{"compound": "methylated a-SiO2 representing SiOCH, with surface densities of 2.8 nm⁻² for Si-CH3 and 1.4 nm⁻² for OH", "system": "reaction O-H* + Ru(cymene)(chd) → O-Ru(cymene)(chd·H)* (Ru(cymene)(chd) = (1,3-cyclohexadiene)(p-cymene)ruthenium) at a full inhibitor layer of acetic acid (bound by AcOH + OH* → C2H3O2* + H2O; 0.7 per nm²), 1.45 nm² cell", "method": "r2SCAN+rVV10", "remark": "not checked against measurements; from a constrained structure, not a true saddle; one patch of a glass that a learned potential made; the slab may have a lower form", "transition-state energy relative to the separated reactants [eV]": 1.16, "E_TS − E_IS, with the adsorbed state as initial state (IS) [eV]": 1.91, "change in transition-state energy due to the inhibitor (inhibited − uninhibited, most favorable site on each) [eV]": 1.16}